Calculated properties

monoclinic Ga2O3, Mn replacing Ga, charge 0, spin 2, on the Ga site with 6 O at a mean 2.00 Å, about C1 symmetry, nucleus: Ga with 4 O at 1.83 to 1.87 Å, 3.28 Å from the atom with the most spin, mean of 2 alike by PBEsol on HSE06 geometries (remark: the isotropic part lacks core polarization) => isotropic ⁶⁹Ga hyperfine coupling a 9.31 MHz, axial ⁶⁹Ga hyperfine coupling b (A∥ = a + 2b) 0.76 MHz
GaN, pair made of Fe replacing Ga and a Ga monovacancy, charge -3, spin 5/2, about C1 symmetry, nucleus: Ga with 4 N at 1.93 to 1.96 Å, 3.18 Å from the atom with the most spin by r2SCAN on HSE06 geometries (remark: the isotropic part lacks core polarization; in a test radical the isotropic part was over 25% off the all-electron value) => isotropic ⁶⁹Ga hyperfine coupling a 7.09 MHz, axial ⁶⁹Ga hyperfine coupling b (A∥ = a + 2b) 0.91 MHz